H-passivated Si(100)-2×1 with each dimer atom bonded to one H, butylphosphonic acid adsorbed, 1.18 nm² cell; r2SCAN+rVV10; d_min(H_mol–H_surf): 1.70 Å
β-Si3N4(0001) with 6.0 OH and 6.0 NH per nm², carrying the product of O-H* + MoOF4 → O-MoOF3* + HF, H2 adsorbed, 1.50 nm² cell; r2SCAN+rVV10 (remark: the precursor's own reaction is doubtful; the slab has a lower form); d_min(H_mol–H_surf): 2.08 Å; total Bader charge of the adsorbed molecule: 0.01 e
clean tungsten (110) surface, H2 adsorbed on a full inhibitor layer of butanal (bound by butanal → C4H7O* + ½ H2; 4.0 per nm²), 1.48 nm² cell; r2SCAN+rVV10; d_min(H_mol–H_surf): 2.40 Å; total Bader charge of the adsorbed molecule: 0.00 e
methylated a-SiO2 (SiOCH model) with 2.8 Si-CH3 and 1.4 OH per nm², bis(ethylcyclopentadienyl)ruthenium adsorbed on a full inhibitor layer of (dimethylamino)dimethyl(3,3,3-trifluoropropyl)silane (bound by SiMe2(C2H4CF3)(NMe2) + H* → SiC5H10F3* + C2H7N; 0.7 per nm²), 1.45 nm² cell; r2SCAN+rVV10 (remark: one patch of a glass that a learned potential made; the slab may have a lower form); d_min(H_mol–H_surf): 2.17 Å; precursor Ru height above the top non-hydrogen atom of the undisturbed layer: 0.3 Å; total Bader charge of the adsorbed molecule: 0.01 e